Simulation summary

DFT (r2SCAN) gives LaIr2Sn2 (space group P21/m, #11) a states at the Fermi level per eV per atom of its element (La 5d) of 0.57, a states at the Fermi level per eV per atom of its element (La 4f) of 0.089, a states at the Fermi level per eV per atom of its element (Ir 5d) of 0.73, a states at the Fermi level per eV per atom of its element (Sn 5s) of 0.061 and a states at the Fermi level per eV per atom of its element (Sn 5p) of 0.35. DFT (r2SCAN) predicts that VRu4Si3 (space group P4/mmm) has a states at the Fermi level per eV per atom of its element (V 3d) of 0.71, a states at the Fermi level per eV per atom of its element (Ru 4d) of 0.087 and a states at the Fermi level per eV per atom of its element (Si 3p) of 0.029. DFT (r2SCAN) gives YTiGe3 (space group P63/mmc, #194) a states at the Fermi level per eV per atom of its element (Y 4d) of 0.20, a states at the Fermi level per eV per atom of its element (Ti 3d) of 0.55, a states at the Fermi level per eV per atom of its element (Ge 4s) of 0.019 and a states at the Fermi level per eV per atom of its element (Ge 4p) of 0.12. DFT (r2SCAN) predicts that La2Cu3AgGe4 (space group P-4m2) has a states at the Fermi level per eV per atom of its element (La 5d) of 0.40, a states at the Fermi level per eV per atom of its element (La 4f) of 0.087, a states at the Fermi level per eV per atom of its element (Cu 3d) of 0.13, a states at the Fermi level per eV per atom of its element (Ag 4d) of 0.096, a states at the Fermi level per eV per atom of its element (Ge 4s) of 0.031 and a states at the Fermi level per eV per atom of its element (Ge 4p) of 0.36. DFT (r2SCAN) predicts that BaMgAg2In (space group I-4m2, #119) has a states at the Fermi level per eV per atom of its element (Ba 5d) of 0.75, a states at the Fermi level per eV per atom of its element (Ag 4d) of 0.052, a states at the Fermi level per eV per atom of its element (In 5s) of 0.061 and a states at the Fermi level per eV per atom of its element (In 5p) of 1.02. r2SCAN+U predicts that Ag2CuNpO6 (space group C2/m, #12) has a states at the Fermi level per eV per atom of its element (Ag 4d) of 0.36, a states at the Fermi level per eV per atom of its element (Cu 3d) of 0.11, a states at the Fermi level per eV per atom of its element (Np 6d) of 0.007, a states at the Fermi level per eV per atom of its element (Np 5f) of 0.28 and a states at the Fermi level per eV per atom of its element (O 2p) of 0.25. DFT (r2SCAN) predicts that Rb2ZnPd3F12 (space group C2/m) has a states at the Fermi level per eV per atom of its element (Zn 3d) of 0.008, a states at the Fermi level per eV per atom of its element (Pd 4d) of 0.19 and a states at the Fermi level per eV per atom of its element (F 2p) of 0.032. DFT (r2SCAN) gives LiYPt2Ge2 (space group P-3m1, #164) a states at the Fermi level per eV per atom of its element (Y 4d) of 0.69, a states at the Fermi level per eV per atom of its element (Pt 5d) of 0.32, a states at the Fermi level per eV per atom of its element (Ge 4s) of 0.032 and a states at the Fermi level per eV per atom of its element (Ge 4p) of 0.59. DFT (r2SCAN) gives ZrZn16 (space group Cmcm, #63) a states at the Fermi level per eV per atom of its element (Zr 4d) of 0.79 and a states at the Fermi level per eV per atom of its element (Zn 3d) of 0.006. DFT (r2SCAN) gives Ba6MgZn5 (space group Cmmm) a states at the Fermi level per eV per atom of its element (Ba 5d) of 0.95 and a states at the Fermi level per eV per atom of its element (Zn 3d) of 0.005. DFT (r2SCAN) predicts that BaSr2CaCu (space group P4/mmm) has a states at the Fermi level per eV per atom of its element (Ba 5d) of 1.01, a states at the Fermi level per eV per atom of its element (Sr 4d) of 0.68, a states at the Fermi level per eV per atom of its element (Ca 3d) of 0.58 and a states at the Fermi level per eV per atom of its element (Cu 3d) of 0.031. DFT (r2SCAN) predicts that ε-niobium nitride (space group P63/mmc, #194) has a states at the Fermi level per eV per atom of its element (Nb 4d) of 1.05 and a states at the Fermi level per eV per atom of its element (N 2p) of 0.21. DFT (r2SCAN) gives Ho2CuGe6 (space group Amm2, #38) a states at the Fermi level per eV per atom of its element (Ho 5d) of 0.29, a states at the Fermi level per eV per atom of its element (Cu 3d) of 0.067, a states at the Fermi level per eV per atom of its element (Ge 4s) of 0.025 and a states at the Fermi level per eV per atom of its element (Ge 4p) of 0.17. DFT (r2SCAN) gives Pd4Cu5Au2 (space group C2/m, #12) a states at the Fermi level per eV per atom of its element (Pd 4d) of 0.36, a states at the Fermi level per eV per atom of its element (Cu 3d) of 0.12 and a states at the Fermi level per eV per atom of its element (Au 5d) of 0.083. DFT (r2SCAN) predicts that Ba5SrZn6 (space group Cmmm, #65) has a states at the Fermi level per eV per atom of its element (Ba 5d) of 0.88, a states at the Fermi level per eV per atom of its element (Sr 4d) of 0.71 and a states at the Fermi level per eV per atom of its element (Zn 3d) of 0.005. r2SCAN+rVV10 predicts that RbGaSnTe3 (space group Cmcm, #63) has a states at the Fermi level per eV per atom of its element (Ga 4s) of 0.039, a states at the Fermi level per eV per atom of its element (Ga 4p) of 0.020, a states at the Fermi level per eV per atom of its element (Sn 5s) of 0.063, a states at the Fermi level per eV per atom of its element (Sn 5p) of 0.041, a states at the Fermi level per eV per atom of its element (Te 5s) of 0.001 and a states at the Fermi level per eV per atom of its element (Te 5p) of 0.055.